{"formula": "hydroxylated m-ZrO2(-111) with 4.5 × 10¹⁴ bridging OH/cm²", "case": "HfCl4 adsorbed on a full inhibitor layer of acetylacetone (enol) (bound by Hacac + OH* → C5H7O2* + H2O; 3.0 per nm²), less one molecule per cell,, 1.33 nm² surface unit cell", "xc": "transition-state theory on HSE06-D3(BJ)//r²SCAN+rVV10", "remark": "not checked against measurements; the reference layer relaxed to a lower form; with estimated vibrations", "Arrhenius activation energy E_a,des for desorption of the intact molecule, T = 250 °C [eV]": 2.20, "base-10 logarithm of the rate constant for desorption of the intact molecule in s⁻¹ at 150 °C": -9.0, "base-10 logarithm of the rate constant for desorption of the intact molecule in s⁻¹ at 250 °C": -4.0, "base-10 logarithm of the rate constant for desorption of the intact molecule in s⁻¹ at 350 °C": -0.6}
{"formula": "gaseous TiCl3(OtBu)", "case": "name: (tert-butoxo)trichlorotitanium", "xc": "ωB97M-V without VV10//ωB97X-D3(BJ)", "remark": "not checked against measurements", "electronic contribution to the mean static polarizability [Å3]": 20.0}
{"formula": "InGaZnO4 in the amorphous state", "case": "In atom (neighbours O at 2.12, 2.17, 2.17, 2.22, 2.26 and 2.27 Å; nearest metal Ga at 2.97 Å), undefected host, quenched structure no. 8", "xc": "r²SCAN", "remark": "not checked against measurements; a learned potential made the glass", "In 1s binding energy shift in the initial-state approximation, relative to the In mean in the pristine film [eV]": 0.30}
{"formula": "tungsten impurity at the Σ5 (210)[001] symmetric tilt boundary in fcc copper", "case": "solute concentration per unit boundary area: 1.17 nm⁻²", "xc": "r²SCAN", "remark": "this method missed its lab check", "lowest segregation energy E_seg,min with respect to the most stable solute site in bulk Cu (negative if bound) [eV]": -0.32}